Al3 N4 Y1 in Cm, boron interstitial defect, ordered phase of the alloy | hybrid DFT (HSE06) | nearest-neighbour B–N distance, charge state +1: 1.29 Å | nearest-neighbour B–N distance, charge state 0: 1.36 Å | nearest-neighbour B–N distance, charge state -1: 1.42 Å | nearest-neighbour B–N distance, charge state -2: 1.44 Å
Al7 Ga1 N8 in Cm, boron interstitial defect, ordered phase of the alloy | DD-RSH-CAM | nearest-neighbour B–N distance, charge state +3: 1.47 Å | nearest-neighbour B–N distance, charge state +2: 1.57 Å | nearest-neighbour B–N distance, charge state +1: 1.66 Å | nearest-neighbour B–N distance, charge state 0: 1.33 Å | nearest-neighbour B–N distance, charge state -1: 1.39 Å | nearest-neighbour B–N distance, charge state -2: 1.45 Å
Al1 N1, boron interstitial defect | hybrid DFT (HSE06) | nearest-neighbour B–N distance, charge state +3: 1.49 Å | nearest-neighbour B–N distance, charge state +2: 1.59 Å | nearest-neighbour B–N distance, charge state +1: 1.29 Å | nearest-neighbour B–N distance, charge state 0: 1.35 Å | nearest-neighbour B–N distance, charge state -1: 1.41 Å | nearest-neighbour B–N distance, charge state -2: 1.46 Å
Ta3N5 in Cmcm, interstitial B | hybrid DFT (HSE06) | nearest-neighbour B–N distance, charge state +3: 1.47 Å
Al7 N8 Sc1 in Cm, boron interstitial defect, ordered phase of the alloy | DD-RSH-CAM | nearest-neighbour B–N distance, charge state +3: 1.46 Å | nearest-neighbour B–N distance, charge state +2: 1.53 Å | nearest-neighbour B–N distance, charge state +1: 1.59 Å | nearest-neighbour B–N distance, charge state 0: 1.35 Å | nearest-neighbour B–N distance, charge state -1: 1.40 Å | nearest-neighbour B–N distance, charge state -2: 1.44 Å
α-Si3N4 in P31c, boron interstitial defect | hybrid DFT (HSE06) | nearest-neighbour B–N distance, charge state +3: 1.52 Å | nearest-neighbour B–N distance, charge state +2: 1.61 Å | nearest-neighbour B–N distance, charge state -1: 1.48 Å | nearest-neighbour B–N distance, charge state -3: 1.57 Å
Al7 In1 N8 in Cm, boron interstitial defect, ordered phase of the alloy | DFT (r2SCAN) | nearest-neighbour B–N distance, charge state +3: 1.47 Å | nearest-neighbour B–N distance, charge state +2: 1.55 Å | nearest-neighbour B–N distance, charge state +1: 1.61 Å | nearest-neighbour B–N distance, charge state 0: 1.34 Å